crystal	space group	case	method	remark	result
(1 1 1) L12 UAl3 surface	-	9.7 Å thick	DFT-PBEsol	not the ground state; doubtful	specific surface energy 1.7 J m⁻²
YZnFeO6	P312	-	r2SCAN-L	-	largest local spin magnetic moment μ_spin 2.180 Bohr magnetons
tetragonal FrLiPo	P4/nmm	neutral H interstitial defect (H_i), 24-atom simulation cell	RS-DDH	-	theoretical largest gap near E_F 1.474 eV; theoretical gap between the highest occupied and lowest unoccupied levels 0.222 eV; net spin magnetisation per cell 1 Bohr magnetons; largest local spin magnetic moment μ_spin 0.552 Bohr magnetons
tetragonal HfZr3Pd2	P4mm	-	TM	-	density of states within about 0.4 eV of the Fermi energy 0.722 states/eV per atom
(1 1 0) cubic IrRhZnGa surface	F-43m	6.3 Å thick	DFT (r2SCAN)	-	mean NN distance 2.555 Å; extent of the slab's atomic coordinates along the surface normal 4.525 Å; shortest interatomic distance 2.509 Å
(1 0 0) tetragonal LaPdAgSn2 surface	P4/nmm	6.8 Å thick	rMS-RPBEl	-	density of states within about 0.2 eV of the Fermi energy 0.766 states/eV per atom
monoclinic Rb4ZnCdPbSn	Cm	-	vdW-DF3-opt1	doubtful: the gap is so narrow that the bands may be inverted	effective mass of electrons 0.34 mₑ
rhombohedral ScZrN2	R-3m	-	BEEF-vdW	-	density of states within about 0.2 eV of the Fermi energy 0.253 states/eV per atom; mean magnitude of the group velocity on the Fermi surface 7.820 10⁵ m/s